DFT results

InAlSe3 (R3c); GGA-PBEsol (remark: doubtful: the gap is so narrow that the bands may be inverted); hole effective mass (harmonic mean over directions): 0.497 m₀
BaSr2NiO4 (C2/c); GGA-PBEsol (remark: doubtful); hole effective mass (harmonic mean over directions): 5.077 m₀
ZnHfO3 (R-3); r2SCAN+D3(BJ)-ATM (remark: doubtful); hole effective mass (harmonic mean over directions): 1.576 m₀
KRbSe (F-43m); GGA-PBEsol (remark: doubtful); hole effective mass (harmonic mean over directions): 2.517 m₀
K2CdSiSe4 (I-4); r2SCAN+D3(BJ) (remark: doubtful); hole effective mass (harmonic mean over directions): 0.807 m₀
Cd3InGa2P3Se3 (Cm); GGA-PBEsol; hole effective mass (harmonic mean over directions): 0.141 m₀; GH: 27.53 GPa; Hill-averaged Young's modulus: 72.09 GPa; max. Γ phonon freq. (computed cell): 344.9 cm^-1; ΔH_mix relative to CdInPSe (R3m) and CdGaPSe (R3m): -2.714 meV per atom; Poisson's ratio from the Hill-averaged bulk and shear moduli: 0.309
ScInZn2Rh2O8 (C2/m); GGA-PBEsol; hole effective mass (harmonic mean over directions): 1.670 m₀; GH: 55.89 GPa; Hill-averaged Young's modulus: 151.2 GPa; max. Γ phonon freq. (computed cell): 625.7 cm^-1; ΔH_mix relative to ScZnRhO4 (Imma) and InZnRhO4 (Imma): 2.302 meV per atom; Poisson's ratio from the Hill-averaged bulk and shear moduli: 0.352
SrZrP2O8 (P-3m1); GGA-PBEsol; hole effective mass (harmonic mean over directions): 2.198 m₀; GH: 43.19 GPa; Hill-averaged Young's modulus: 108.7 GPa; C11: 172.6 GPa; C12: 81.37 GPa
InGa2Al2Sb5 (R3m); r²SCAN; hole effective mass (harmonic mean over directions): 0.111 m₀
NaYPoTe (R-3m); r²SCAN; hole effective mass (harmonic mean over directions): 0.309 m₀
BaSrZnO2Br2 (Cm); optB86b-vdW; hole effective mass (harmonic mean over directions): 2.201 m₀
AlPSeS2 (C2/m); r2SCAN+D3(BJ) (remark: doubtful); hole effective mass (harmonic mean over directions): 0.540 m₀